We ran detailed balance with unit sticking on optB88-vdW//rev-vdW-DF2 on CH3C(O)NCH2 adsorbed on Ru(10-15) (remark: the same calculation in rev-vdW-DF2 missed its lab check on binding energies) and found that its log10 k$_{des}$ (s⁻¹) at 200 °C is -15.1, its log10 k$_{des}$ (s⁻¹) at 300 °C is -9.3 and its log10 k$_{des}$ (s⁻¹) at 400 °C is -5.2. When an O atom (bonded to 2 In and 1 Ga; to 2 In and 2 Ga without the defect; 3.22 Å from the defect) at an O vacancy (charge 0; the missing O was bonded to 1 In, 1 Ga and 2 Zn; nearest metals Zn at 1.4 Å, Zn at 1.7 Å, In at 2.3 Å, Ga at 2.7 Å and Ga at 3.1 Å) in amorphous InGaZnO$_{4}$ quenched at 3 K/ps is calculated with r2SCAN meta-GGA (remark: such values missed their lab check; a learned potential made the glass; includes a lasting rearrangement of the glass), the C_Q (e²qQ/h) of ¹⁷O is 2.76 MHz and the asymmetry η$_{Q}$ of the quadrupole coupling tensor is 0.83. We ran transition-state theory on ωB97M-V//r²SCAN+rVV10 on the reaction O-H* + MoO2Cl2 → O-MoO2Cl* + HCl at a full inhibitor layer of CF3COOH (bound by CF3COOH + OH* → C2O2F3* + H2O; 3.4 per nm²) on amorphous SiO$_{2}$ with 4.1 OH/nm² (cell footprint 1.45 nm², gas pressure set to 10 Pa) (remark: not checked against measurements; one patch of a glass that a learned potential made; the slab has a lower form; with estimated vibrations) and found that its log10 of the net rate per site in s⁻¹ at 250 °C, ignoring competing reactions is -10.1, its log10 of the net rate per site in s⁻¹ at 400 °C, ignoring competing reactions is -8.1 and its log10 of the net rate per site in s⁻¹ at 550 °C, ignoring competing reactions is -6.7. When MoCl$_{5}$ on fluorinated m-HfO$_{2}$(-111), surface F density 18.3 × 10¹⁴ cm⁻² (not dissociated, surface concentration 0.76E14 cm-2) is calculated with HSE06-D3//r²SCAN+rVV10 (remark: not checked against measurements; the surface is metastable, as it has a lower form; a bond of the surface opens), the adsorption energy (negative if bound) is -1.12 eV.